NaMnO2 (space group C2/c); a study of an altermagnet's splitting in HSE06 (with r²SCAN's k-mesh correction) (remark: from a coarse k-mesh); mean AM spin splitting at the HSE06 level: 0.141 eV
Ba4Sr2Ir3Ta3O18 (space group P-3m1); r2SCAN meta-GGA; magnetic moment per atom: 0.0 μ_B/atom
Sb3Te5 (space group No. 11); r²SCAN+rVV10; ρ: 6.22 g/cc; energy above the lowest-energy combination of other phases: 6 meV atom⁻¹; atomisation energy per atom: 2.73 eV atom⁻¹
double perovskite CaMnTi2O6 (space group No. 105); r²SCAN+U; magnetic moment per atom: 0.0 μ_B/atom
AlVO3 (space group No. 155); HSE06 hybrid DFT; theoretical minimum direct band gap: 2.54 eV; ρ: 4.50 g/cc; energy above the lowest-energy combination of other phases: 37 meV atom⁻¹
Re3Si (space group R-3c), (10-11) surface; DFT (PBEsol) (remark: perhaps lowered by a distortion); surface energy σ: 2.5 J/m²
SiNF (space group No. 29), no spin; r²SCAN+rVV10; atomic volume: 11 Å3/atom
NbOF (space group P-1); r2SCAN meta-GGA; atomic volume: 15 Å3/atom